Relaxed structures from a DFT study of these cases:
- a Ga dangling bond (backed by three N) with added NH2 near the interface of SiO2 on the polar faces of GaN
- a Ga dangling bond (backed by three N) near the interface of SiO2 on the polar faces of GaN

They can include metastable forms and reference structures, such as a clean host or a free molecule. Learned potentials proposed many of the starting structures, and made any amorphous part.

A periodic cell (Ga79H7N76O73Si33, charge +2), relaxed in r2SCAN:
268
Lattice="11.4786 0 0 -0.4415 11.4701 0 0.483 -0.349 25.1699" pbc="T T T"
N 2.307 8.867 0.428
N 8.461 7.222 0.51
N 4.602 11.132 0.602
N 9.384 4.203 0.697
N 6.254 4.904 0.74
N 3.231 5.753 0.711
N 0.12 6.499 0.708
N 5.414 8.033 0.679
N 1.894 0.479 0.848
N 1.015 3.489 0.846
N 10.713 9.58 0.822
N 7.726 10.374 0.844
N 10.321 1.206 0.9
N 7.201 1.944 0.89
N 4.115 2.741 0.956
Ga 1.883 7.083 1.246
Ga 10.255 7.754 1.241
Ga 4.076 9.366 1.207
Ga 3.725 0.9 1.336
Ga 8.02 5.454 1.261
Ga 7.202 8.569 1.317
Ga 1.032 10.106 1.309
Ga 6.766 0.132 1.381
Ga 8.983 2.449 1.421
Ga 2.768 4.017 1.426
Ga 11.126 4.76 1.35
Ga 5.004 6.228 1.363
Ga 0.568 1.724 1.489
Ga 5.887 3.207 1.514
Ga 9.46 10.907 1.484
N 1.909 7.063 3.236
N 10.257 7.795 3.239
N 4.103 9.331 3.217
N 6.765 0.136 3.347
N 3.692 0.904 3.323
N 11.153 4.741 3.317
N 8.064 5.511 3.256
N 4.999 6.273 3.308
N 7.198 8.553 3.279
N 1.031 10.083 3.276
N 0.593 1.694 3.415
N 8.96 2.451 3.378
N 5.883 3.207 3.433
N 2.78 3.994 3.364
N 9.427 10.861 3.411
Ga 3.228 5.79 3.933
Ga 0.132 6.545 3.884
Ga 8.516 7.275 3.93
Ga 5.426 8.064 3.922
Ga 2.36 8.829 3.922
Ga 10.751 9.558 3.941
Ga 1.926 0.389 3.95
Ga 10.297 1.183 4.012
Ga 7.206 1.913 4.009
Ga 4.1 2.69 3.989
Ga 1.01 3.49 3.985
Ga 9.379 4.249 3.951
Ga 6.323 5.011 3.981
Ga 7.65 10.328 3.972
Ga 4.558 11.091 3.953
N 1.915 0.389 5.905
N 4.103 2.7 5.941
N 1.012 3.481 5.922
N 9.369 4.248 5.906
N 6.311 5.014 5.935
N 3.247 5.782 5.883
N 0.144 6.552 5.859
N 8.515 7.286 5.899
N 5.443 8.056 5.903
N 2.368 8.836 5.889
N 10.758 9.578 5.9
N 7.658 10.333 5.935
N 4.567 11.096 5.921
N 10.299 1.175 5.957
N 7.198 1.925 5.952
Ga 3.67 0.901 6.544
Ga 0.605 1.677 6.544
Ga 2.781 4.011 6.525
Ga 11.144 4.766 6.484
Ga 1.923 7.05 6.503
Ga 10.277 7.813 6.527
Ga 6.774 0.138 6.573
Ga 8.964 2.453 6.558
Ga 5.88 3.224 6.561
Ga 8.062 5.521 6.592
Ga 4.992 6.284 6.588
Ga 7.202 8.56 6.578
Ga 4.128 9.32 6.572
Ga 1.031 10.091 6.567
Ga 9.431 10.846 6.568
N 11.125 4.763 8.412
N 1.962 7.035 8.444
N 6.797 0.139 8.53
N 3.677 0.898 8.493
N 0.637 1.671 8.489
N 8.967 2.436 8.498
N 5.881 3.223 8.514
N 2.77 4.016 8.459
N 10.27 7.818 8.478
N 7.218 8.562 8.548
N 4.154 9.309 8.548
N 1.043 10.085 8.539
N 9.466 10.843 8.526
N 8.042 5.514 8.561
N 4.997 6.269 8.568
Ga 4.081 2.718 9.05
Ga 0.984 3.502 9.039
Ga 0.171 6.546 8.979
Ga 10.343 1.186 9.116
Ga 9.388 4.219 9.124
Ga 2.364 8.794 9.147
Ga 4.579 11.124 9.121
Ga 1.937 0.395 9.212
Ga 7.202 1.939 9.16
Ga 3.228 5.748 9.217
Ga 8.533 7.287 9.211
Ga 5.485 8.025 9.23
Ga 10.771 9.553 9.215
Ga 7.708 10.347 9.193
Ga 6.284 4.978 9.26
N 0.239 6.579 10.845
N 4.018 2.738 10.946
N 0.881 3.567 10.938
N 10.39 1.222 11.026
N 7.174 1.947 11.11
N 9.362 4.201 11.063
N 2.411 8.775 11.099
N 7.784 10.372 11.134
N 4.584 11.135 11.093
N 1.978 0.392 11.226
N 3.228 5.683 11.197
N 8.527 7.269 11.192
N 10.817 9.49 11.222
N 6.231 4.945 11.273
N 5.505 8.033 11.253
Ga 11.101 4.893 11.52
Ga 4.159 9.339 11.512
Ga 6.836 0.152 11.736
Ga 3.786 1.004 11.709
Ga 8.981 2.407 11.735
Ga 2.632 3.868 11.685
Ga 10.36 7.627 11.69
Ga 0.65 1.756 11.75
Ga 5.751 3.107 11.755
Ga 8.031 5.449 11.793
Ga 1.895 7.002 11.804
Ga 9.575 10.91 11.763
Ga 7.291 8.628 11.923
Ga 1.105 10.047 11.895
Ga 4.934 6.253 12.008
O 10.658 6.033 13.037
N 1.749 2.69 13.146
O 4.887 2.061 13.215
H 1.682 6.889 13.313
O 10.742 -0.005 13.375
O 6.124 11.197 13.441
O 8.911 1.902 13.469
O 8.233 5.234 13.567
O 1.446 9.724 13.632
H 1.156 3.276 13.734
O 7.436 8.934 13.715
H 2.282 2.17 13.84
O 4.802 6.369 13.821
Si 9.656 5.541 14.248
Si 9.729 0.822 14.363
Si 6.989 10.307 14.477
Si 4.989 2.413 14.832
O 6.072 3.63 14.887
O 10.241 4.208 14.93
O 3.129 8.065 14.915
Si 2.33 9.479 14.947
O 3.451 10.666 14.973
O 8.283 11.172 14.982
Si 3.903 6.658 15.14
O 3.525 2.912 15.333
O 2.79 5.439 15.253
O 9.644 6.785 15.278
O 10.581 1.638 15.482
O 5.435 1.16 15.732
O 5.953 10.123 15.719
O 1.009 3.445 15.795
Si 10.897 3.154 15.974
Si 2.517 4.016 15.985
O 7.361 5.847 16.014
Si 4.656 11.055 15.997
Si 6.784 4.32 16.18
O 1.455 9.546 16.284
Si 8.525 6.931 16.433
O 4.722 6.748 16.568
O 8.178 8.507 16.631
O 7.917 3.301 16.702
O 10.445 9.913 16.883
O 5.631 4.439 17.317
O 10.339 3.331 17.493
O 2.718 4.157 17.545
Si 0.441 9.61 17.517
Si 8.963 9.648 17.497
O 4.151 10.829 17.509
O 8.013 10.939 17.708
Si 5.267 5.925 17.888
O 9.119 6.456 17.86
Si 8.805 3.19 18.067
O 0.478 8.189 18.314
O 0.895 10.809 18.529
O 6.611 6.44 18.679
O 8.549 1.803 18.832
Si 4.821 -0.136 19.032
Si 7.953 0.312 19.012
Si 2.757 4.898 18.967
O 4.095 5.818 18.993
O 9.31 9.174 19.016
O 8.343 4.357 19.1
Si 8.139 5.969 19.063
O 6.361 0.318 19.157
O 1.46 5.834 19.18
O 3.932 1.201 19.276
Si 0.974 7.322 19.592
O 2.836 3.679 20.002
O 3.985 10.1 20.031
Si 1.144 -0.133 20.06
O 2.255 8.066 20.241
O 1.585 1.409 20.296
Si 3.058 2.115 20.298
Si 9.378 10.096 20.357
O 8.088 11.065 20.357
O 8.602 6.614 20.462
O 10.64 11.101 20.456
O 11.232 7.141 20.662
Si 2.832 9.403 20.941
O 1.624 10.473 21.069
Si 9.767 7.369 21.296
O 9.458 8.951 21.485
O 3.898 2.182 21.681
O 5.417 0.082 22.311
O 3.237 8.974 22.469
Si 4.812 1.489 22.787
O 9.674 6.763 22.829
O 5.722 8.972 23.395
O 4.931 4.481 23.492
O 11.079 4.58 23.534
O 1.129 7.647 23.498
O 9.768 2.227 23.628
O 6.016 2.276 23.557
O 8.38 4.431 23.623
O 2.331 5.037 23.562
O 1.133 1.211 23.735
O 6.977 6.563 23.652
O 7.794 -0.23 23.809
O 4.285 6.913 23.783
O 8.304 8.643 23.837
Si 2.28 8.715 23.769
Ga 5.61 10.709 23.776
O 9.921 10.655 23.825
O 3.723 0.98 23.942
Ga 0.763 5.902 23.905
Si 8.535 7.058 23.934
O 1.602 10.199 23.888
Si 9.802 3.771 24.037
Ga 6.624 4.054 23.952
Ga 10.865 0.899 24.084
Si 3.778 5.391 24.081
Si 5.741 7.57 24.072
Si 8.452 10.179 24.237
Si 2.307 0.276 24.254
H 7.665 1.557 25.034
H 1.505 3.089 24.991
H 11.143 9.355 24.975
H 4.683 2.42 25.111

A periodic cell (Ga79H7N76O73Si33, charge +2), relaxed in r2SCAN:
268
Lattice="11.4786 0 0 -0.4415 11.4701 0 0.483 -0.349 25.1699" pbc="T T T"
N 2.304 8.85 0.431
N 8.46 7.205 0.509
N 4.598 11.112 0.604
N 9.381 4.185 0.7
N 6.251 4.887 0.743
N 3.226 5.735 0.713
N 0.118 6.482 0.709
N 5.411 8.013 0.679
N 1.888 0.461 0.849
N 1.01 3.471 0.849
N 10.708 9.562 0.826
N 7.723 10.355 0.846
N 10.316 1.189 0.906
N 7.197 1.928 0.896
N 4.107 2.724 0.959
Ga 10.252 7.735 1.245
Ga 4.072 9.346 1.21
Ga 3.719 0.882 1.339
Ga 8.018 5.438 1.263
Ga 1.879 7.064 1.253
Ga 7.198 8.549 1.317
Ga 1.027 10.088 1.311
Ga 6.761 0.114 1.382
Ga 8.979 2.434 1.429
Ga 2.762 4 1.431
Ga 11.123 4.743 1.353
Ga 4.998 6.209 1.367
Ga 0.565 1.706 1.494
Ga 5.879 3.189 1.515
Ga 9.455 10.889 1.489
N 1.895 7.046 3.245
N 10.247 7.775 3.242
N 4.089 9.317 3.216
N 6.749 0.121 3.345
N 3.676 0.89 3.327
N 11.144 4.724 3.319
N 8.056 5.496 3.257
N 4.984 6.257 3.311
N 7.187 8.536 3.276
N 1.018 10.069 3.278
N 0.58 1.678 3.42
N 8.948 2.438 3.388
N 5.865 3.192 3.432
N 2.765 3.978 3.369
N 9.415 10.845 3.417
Ga 3.214 5.772 3.939
Ga 0.118 6.524 3.893
Ga 8.504 7.262 3.932
Ga 5.412 8.051 3.916
Ga 2.347 8.815 3.922
Ga 10.74 9.537 3.939
Ga 1.912 0.373 3.953
Ga 10.285 1.167 4.016
Ga 7.187 1.899 4.003
Ga 4.083 2.676 3.993
Ga 0.998 3.474 3.988
Ga 9.372 4.24 3.955
Ga 6.313 4.996 3.974
Ga 7.633 10.312 3.966
Ga 4.542 11.077 3.952
N 1.89 0.378 5.914
N 7.166 1.912 5.944
N 0.992 3.461 5.931
N 9.363 4.243 5.915
N 6.299 4.999 5.926
N 3.224 5.763 5.894
N 0.12 6.523 5.875
N 8.498 7.275 5.901
N 5.421 8.049 5.894
N 2.346 8.828 5.89
N 10.741 9.553 5.898
N 7.627 10.319 5.926
N 4.54 11.087 5.922
N 10.277 1.159 5.969
N 4.074 2.689 5.951
Ga 3.646 0.887 6.547
Ga 0.586 1.663 6.543
Ga 8.93 2.449 6.531
Ga 2.752 3.993 6.537
Ga 11.139 4.736 6.511
Ga 1.899 7.04 6.492
Ga 10.26 7.79 6.533
Ga 9.405 10.812 6.539
Ga 6.748 0.125 6.565
Ga 5.854 3.215 6.551
Ga 8.045 5.511 6.588
Ga 4.983 6.273 6.562
Ga 7.18 8.544 6.569
Ga 4.107 9.309 6.567
Ga 1.007 10.077 6.566
N 1.918 7.046 8.427
N 6.755 0.133 8.528
N 3.635 0.895 8.508
N 0.591 1.653 8.514
N 8.909 2.447 8.461
N 5.836 3.225 8.508
N 2.715 4.006 8.497
N 11.125 4.716 8.47
N 4.987 6.27 8.533
N 10.251 7.793 8.494
N 7.189 8.548 8.541
N 4.122 9.31 8.547
N 1.005 10.087 8.549
N 9.423 10.8 8.493
N 8.021 5.505 8.557
Ga 10.248 1.16 9.007
Ga 4.051 2.712 9.047
Ga 0.15 6.523 8.994
Ga 7.155 1.939 9.134
Ga 0.959 3.448 9.103
Ga 9.353 4.212 9.122
Ga 3.214 5.787 9.144
Ga 2.329 8.798 9.132
Ga 4.54 11.123 9.126
Ga 1.9 0.386 9.222
Ga 6.258 4.981 9.244
Ga 8.502 7.276 9.208
Ga 5.454 8.024 9.211
Ga 10.737 9.538 9.206
Ga 7.664 10.332 9.167
N 10.197 1.165 10.884
N 0.214 6.513 10.864
N 3.972 2.751 10.954
N 7.106 1.952 11.087
N 9.333 4.197 11.058
N 3.221 5.778 11.087
N 2.363 8.801 11.082
N 7.722 10.356 11.117
N 4.524 11.149 11.117
N 0.835 3.391 11.173
N 8.499 7.259 11.194
N 5.47 8.045 11.243
N 1.918 0.4 11.283
N 6.202 4.953 11.269
N 10.78 9.481 11.257
Ga 4.116 9.339 11.494
Ga 2.705 4.011 11.592
Ga 11.064 4.844 11.589
Ga 6.79 0.152 11.708
Ga 0.393 1.514 11.709
Ga 8.903 2.411 11.673
Ga 10.338 7.593 11.68
Ga 9.513 10.889 11.684
Ga 3.733 1.028 11.752
Ga 5.72 3.121 11.751
Ga 8.008 5.441 11.793
Ga 1.88 7.022 11.759
Ga 7.26 8.614 11.903
Ga 1.085 10.028 11.925
Ga 4.914 6.272 11.977
O 10.65 6.022 13.064
O 10.981 0.359 13.179
O 4.841 2.086 13.215
N 1.997 4.115 13.336
H 1.687 6.96 13.277
O 8.967 2.025 13.44
O 6.655 -0.126 13.456
H 1.584 5.003 13.625
O 8.217 5.244 13.573
O 7.383 8.952 13.69
O 1.484 9.773 13.662
H 1.538 3.352 13.823
O 4.734 6.312 13.802
Si 9.839 0.951 14.263
Si 9.628 5.559 14.266
Si 7.077 10.379 14.413
O 8.521 11.129 14.722
Si 4.97 2.441 14.829
O 6.063 3.652 14.882
O 3.149 8.07 14.907
O 10.23 4.259 14.992
Si 2.391 9.505 14.956
O 3.567 10.637 14.954
Si 3.926 6.678 15.159
O 3.51 2.93 15.342
O 9.629 6.828 15.267
O 2.797 5.489 15.426
O 10.604 1.687 15.481
O 5.432 1.209 15.744
O 6.116 10.264 15.725
O 1.013 3.466 15.841
Si 10.9 3.197 16.01
O 7.373 5.863 16.02
Si 4.741 11.088 15.99
Si 2.528 4.005 16.053
Si 6.786 4.336 16.174
O 1.54 9.588 16.308
Si 8.531 6.956 16.441
O 4.782 6.802 16.56
O 7.914 3.317 16.711
O 8.204 8.534 16.653
O 10.506 9.892 16.863
O 5.63 4.468 17.308
O 10.337 3.344 17.525
Si 0.498 9.608 17.52
Si 9.028 9.662 17.498
O 4.213 10.826 17.492
O 2.732 4.079 17.616
O 8.113 10.985 17.686
Si 5.289 5.957 17.884
O 9.133 6.466 17.86
Si 8.797 3.211 18.081
O 0.531 8.177 18.3
O 0.92 10.804 18.546
O 6.626 6.467 18.682
O 8.546 1.827 18.849
Si 4.862 -0.146 19.023
Si 7.999 0.317 19.002
Si 2.788 4.893 19
O 4.101 5.848 18.968
O 9.379 9.199 19.017
O 6.408 0.284 19.14
O 8.336 4.379 19.111
Si 8.152 5.992 19.068
O 1.485 5.824 19.203
O 3.986 1.202 19.277
Si 1.001 7.32 19.597
O 4.011 10.091 20.019
Si 1.184 -0.118 20.07
O 2.911 3.697 20.057
O 1.629 1.427 20.275
Si 3.11 2.116 20.302
O 2.27 8.075 20.252
O 8.133 11.072 20.346
Si 9.428 10.112 20.367
O 8.616 6.642 20.461
O 10.682 11.122 20.483
O 11.247 7.144 20.653
Si 2.861 9.409 20.948
O 1.671 10.497 21.079
Si 9.788 7.378 21.302
O 9.495 8.963 21.49
O 3.932 2.159 21.692
O 5.425 0.055 22.321
O 3.252 8.971 22.477
Si 4.83 1.462 22.804
O 9.683 6.757 22.826
O 5.733 8.948 23.395
O 4.933 4.459 23.497
O 11.077 4.568 23.537
O 1.143 7.625 23.488
O 9.771 2.213 23.629
O 6.029 2.252 23.576
O 8.381 4.415 23.623
O 2.333 5.015 23.562
O 1.135 1.193 23.735
O 6.983 6.546 23.651
O 7.795 -0.248 23.812
O 4.286 6.892 23.782
O 8.312 8.628 23.832
Si 2.287 8.698 23.771
O 9.922 10.643 23.831
Ga 5.612 10.681 23.787
O 3.726 0.956 23.946
Ga 0.769 5.884 23.909
Si 8.539 7.043 23.933
O 1.6 10.179 23.889
Si 9.802 3.756 24.04
Ga 6.626 4.035 23.96
Ga 10.867 0.885 24.09
Si 3.779 5.37 24.084
Si 5.743 7.547 24.074
Si 8.453 10.162 24.241
Si 2.308 0.256 24.256
H 7.662 1.543 25.039
H 1.503 3.069 24.994
H 11.138 9.338 24.979
H 4.673 2.404 25.114

A periodic cell (Ga79H7N76O73Si33, charge +2), relaxed in r2SCAN:
268
Lattice="11.4786 0 0 -0.4415 11.4701 0 0.483 -0.349 25.1699" pbc="T T T"
N 2.304 8.848 0.431
N 8.46 7.204 0.509
N 4.597 11.111 0.604
N 9.381 4.184 0.7
N 6.251 4.886 0.743
N 3.226 5.734 0.713
N 0.118 6.481 0.709
N 5.411 8.012 0.679
N 1.888 0.46 0.849
N 1.01 3.47 0.849
N 10.708 9.561 0.826
N 7.722 10.354 0.846
N 10.315 1.188 0.906
N 7.197 1.927 0.896
N 4.107 2.722 0.959
Ga 10.252 7.734 1.245
Ga 4.072 9.345 1.21
Ga 3.719 0.88 1.339
Ga 8.017 5.436 1.263
Ga 1.879 7.063 1.253
Ga 7.198 8.548 1.317
Ga 1.027 10.087 1.311
Ga 6.761 0.113 1.382
Ga 8.978 2.433 1.429
Ga 2.761 3.999 1.431
Ga 11.122 4.742 1.353
Ga 4.998 6.208 1.367
Ga 0.565 1.704 1.494
Ga 5.878 3.188 1.515
Ga 9.455 10.888 1.489
N 1.895 7.045 3.245
N 10.246 7.774 3.242
N 4.089 9.316 3.216
N 6.749 0.119 3.345
N 3.676 0.889 3.327
N 11.143 4.723 3.319
N 8.056 5.495 3.257
N 4.984 6.256 3.311
N 7.186 8.535 3.276
N 1.018 10.068 3.278
N 0.579 1.677 3.42
N 8.948 2.437 3.388
N 5.865 3.191 3.432
N 2.764 3.977 3.369
N 9.414 10.844 3.417
Ga 3.214 5.771 3.939
Ga 0.117 6.524 3.893
Ga 8.504 7.261 3.932
Ga 5.412 8.05 3.916
Ga 2.346 8.814 3.922
Ga 10.74 9.537 3.94
Ga 1.911 0.372 3.953
Ga 10.284 1.166 4.016
Ga 7.187 1.898 4.003
Ga 4.082 2.675 3.993
Ga 0.997 3.473 3.988
Ga 9.372 4.239 3.955
Ga 6.313 4.995 3.974
Ga 7.632 10.311 3.966
Ga 4.542 11.076 3.953
N 1.89 0.377 5.914
N 7.166 1.911 5.944
N 0.991 3.46 5.931
N 9.362 4.242 5.915
N 6.298 4.998 5.926
N 3.224 5.762 5.894
N 0.119 6.522 5.875
N 8.498 7.274 5.901
N 5.421 8.048 5.894
N 2.345 8.827 5.89
N 10.741 9.552 5.898
N 7.627 10.318 5.926
N 4.54 11.086 5.922
N 10.276 1.158 5.969
N 4.073 2.688 5.951
Ga 3.646 0.886 6.548
Ga 0.586 1.662 6.543
Ga 8.929 2.448 6.531
Ga 2.752 3.992 6.537
Ga 11.139 4.735 6.511
Ga 1.899 7.04 6.492
Ga 10.26 7.789 6.534
Ga 9.405 10.811 6.54
Ga 6.748 0.124 6.566
Ga 5.854 3.214 6.551
Ga 8.044 5.51 6.588
Ga 4.982 6.272 6.563
Ga 7.18 8.543 6.57
Ga 4.107 9.308 6.567
Ga 1.007 10.076 6.566
N 1.918 7.045 8.427
N 6.755 0.132 8.528
N 3.635 0.894 8.509
N 0.59 1.652 8.514
N 8.908 2.446 8.462
N 5.836 3.224 8.508
N 2.715 4.005 8.497
N 11.125 4.715 8.47
N 4.987 6.269 8.534
N 10.251 7.792 8.494
N 7.189 8.547 8.541
N 4.122 9.309 8.548
N 1.005 10.086 8.549
N 9.423 10.799 8.493
N 8.021 5.505 8.557
Ga 10.248 1.159 9.007
Ga 4.051 2.711 9.047
Ga 0.15 6.522 8.994
Ga 7.155 1.938 9.134
Ga 0.959 3.447 9.103
Ga 9.352 4.211 9.122
Ga 3.214 5.787 9.144
Ga 2.329 8.797 9.132
Ga 4.54 11.122 9.127
Ga 1.9 0.384 9.223
Ga 6.258 4.98 9.245
Ga 8.502 7.276 9.208
Ga 5.453 8.023 9.211
Ga 10.737 9.537 9.207
Ga 7.663 10.331 9.168
N 10.197 1.164 10.884
N 0.214 6.513 10.864
N 3.972 2.75 10.954
N 7.106 1.951 11.087
N 9.333 4.197 11.058
N 3.221 5.777 11.087
N 2.363 8.8 11.083
N 7.722 10.355 11.117
N 4.524 11.148 11.118
N 0.835 3.39 11.173
N 8.498 7.259 11.194
N 5.47 8.044 11.243
N 1.918 0.399 11.283
N 6.202 4.952 11.269
N 10.78 9.481 11.258
Ga 4.116 9.338 11.495
Ga 2.706 4.01 11.591
Ga 11.064 4.843 11.589
Ga 6.79 0.152 11.709
Ga 0.393 1.513 11.709
Ga 8.903 2.411 11.673
Ga 10.338 7.593 11.68
Ga 9.512 10.888 11.685
Ga 3.733 1.027 11.752
Ga 5.721 3.12 11.752
Ga 8.008 5.441 11.793
Ga 1.88 7.021 11.76
Ga 7.259 8.613 11.903
Ga 1.085 10.027 11.926
Ga 4.914 6.271 11.977
O 10.65 6.022 13.064
O 10.983 0.359 13.18
O 4.841 2.086 13.215
N 1.997 4.11 13.335
H 1.688 6.957 13.277
O 8.969 2.026 13.441
O 6.657 -0.124 13.456
H 1.583 4.997 13.626
O 8.217 5.243 13.573
O 7.383 8.953 13.69
O 1.485 9.773 13.662
H 1.542 3.346 13.823
O 4.735 6.311 13.802
Si 9.84 0.951 14.264
Si 9.628 5.559 14.266
Si 7.078 10.379 14.413
O 8.522 11.129 14.722
Si 4.971 2.441 14.829
O 6.064 3.653 14.883
O 3.152 8.07 14.907
O 10.232 4.259 14.991
Si 2.393 9.505 14.955
O 3.568 10.637 14.954
Si 3.927 6.678 15.157
O 3.511 2.93 15.343
O 9.63 6.828 15.267
O 2.796 5.49 15.424
O 10.606 1.687 15.482
O 5.433 1.21 15.745
O 6.117 10.266 15.725
O 1.014 3.466 15.842
Si 10.902 3.197 16.01
O 7.374 5.863 16.02
Si 4.742 11.088 15.991
Si 2.529 4.006 16.053
Si 6.787 4.337 16.174
O 1.543 9.587 16.308
Si 8.532 6.956 16.441
O 4.782 6.8 16.559
O 7.915 3.317 16.71
O 8.205 8.534 16.653
O 10.509 9.89 16.862
O 5.632 4.468 17.309
O 10.338 3.345 17.525
Si 0.5 9.606 17.52
Si 9.031 9.662 17.498
O 4.215 10.825 17.492
O 2.734 4.084 17.615
O 8.117 10.986 17.685
Si 5.291 5.957 17.884
O 9.134 6.466 17.86
Si 8.798 3.211 18.081
O 0.534 8.174 18.299
O 0.921 10.802 18.547
O 6.628 6.468 18.682
O 8.548 1.827 18.848
Si 4.865 -0.148 19.023
Si 8.002 0.317 19.001
Si 2.79 4.894 19.001
O 4.103 5.849 18.969
O 9.383 9.2 19.018
O 6.411 0.282 19.139
O 8.337 4.379 19.11
Si 8.153 5.992 19.068
O 1.488 5.824 19.207
O 3.988 1.199 19.278
Si 1.002 7.32 19.598
O 4.016 10.088 20.019
Si 1.187 -0.119 20.07
O 2.915 3.696 20.055
O 1.631 1.427 20.273
Si 3.112 2.115 20.301
O 2.271 8.076 20.253
O 8.137 11.074 20.345
Si 9.43 10.112 20.367
O 8.617 6.641 20.461
O 10.686 11.121 20.486
O 11.248 7.145 20.654
Si 2.864 9.409 20.949
O 1.677 10.501 21.08
Si 9.788 7.378 21.302
O 9.494 8.963 21.49
O 3.933 2.159 21.692
O 5.425 0.054 22.321
O 3.254 8.97 22.478
Si 4.83 1.461 22.804
O 9.683 6.756 22.826
O 5.733 8.947 23.395
O 4.932 4.458 23.497
O 11.077 4.567 23.537
O 1.143 7.624 23.488
O 9.771 2.212 23.629
O 6.029 2.251 23.577
O 8.381 4.414 23.623
O 2.333 5.013 23.562
O 1.135 1.192 23.735
O 6.983 6.545 23.651
O 7.794 -0.249 23.812
O 4.286 6.891 23.782
O 8.312 8.627 23.832
Si 2.287 8.697 23.772
O 9.922 10.641 23.831
Ga 5.612 10.68 23.787
O 3.726 0.956 23.946
Ga 0.768 5.883 23.909
Si 8.539 7.042 23.933
O 1.6 10.178 23.888
Si 9.802 3.755 24.04
Ga 6.626 4.034 23.96
Ga 10.866 0.884 24.09
Si 3.779 5.368 24.084
Si 5.743 7.546 24.074
Si 8.453 10.161 24.241
Si 2.308 0.255 24.256
H 7.662 1.542 25.039
H 1.502 3.068 24.994
H 11.138 9.336 24.979
H 4.672 2.403 25.114
